Calculated properties

DFT (r2SCAN) run on low-density amorphous structure of InGaZnO4 at 4.75 grams per cubic centimetre, O atom (bonded to 2 In and 1 Ga; 1.75 Å from the defect) at interstitial H (charge -1; as a hydroxyl; nearest metals Zn at 2.3 Å, Ga at 2.3 Å, In at 2.6 Å, In at 2.8 Å and In at 2.8 Å) (remark: such values missed their lab check; a learned potential made the glass; it may ionize in a larger cell; metals trap two of the electrons, and in HSE06 such forms are almost never as stable as charge +1; includes a lasting rearrangement of the glass) finished: NQCC C_Q for ¹⁷O = 4.24 MHz, quadrupole asymmetry parameter η = 0.58